YGa6 (P4/nbm) by r2SCAN => highest vibration at Γ, without the longitudinal shift 262 cm⁻¹, lowest optical vibration -18 cm⁻¹